Calculated properties

formula, space group, functional, atomic volume [Å3/atom]
BiScPb2O6, "R-3, no. 148", SevenNet-l3i5+D3(BJ) (machine-learned potential), 14.3
VRbCl6, "Imm2, no. 44", SevenNet-0 (machine-learned potential), 32.1
ZnHgMg2S4, "P3m1, no. 156", DFT-HSE06, 22.8
VHf3N, "Cmcm, no. 63", r2SCAN+rVV10, 16.3
Cd2Zn4STe2Se3, Cm, DFT-PBEsol, 25.5
InZr2N MAX phase, -, DFT-r2SCAN, 17.5
AlCe, "Cmcm, no. 63", CHGNet 0.3.0 (machine-learned potential), 23.0
HgAg2GeS3Te, "Cm, no. 8", DFT-r2SCAN, 25.0
AsS2, "C2, no. 5", r2SCAN+D3(BJ)-ATM, 23.8
Ti5Ru4Ga, P4/mmm, DFT-r2SCAN, 14.6
Al6Ag6Y2La, "Fmmm, no. 69", DFT-r2SCAN, 20.5
Li2HPS4, "P1, no. 1", PET-OMAD-S (machine-learned potential), 18.1
Ti6TaIn5, Cmmm, PET-OMAD-S (machine-learned potential), 18.2
Sr2P, R-3m, r2SCAN+SOC, 42.9
Zn2HgMgSe3S, "Cm, no. 8", DFT-PBEsol, 23.9
Sn6Si5C, Cm, PET-OMat-S (machine-learned potential), 25.7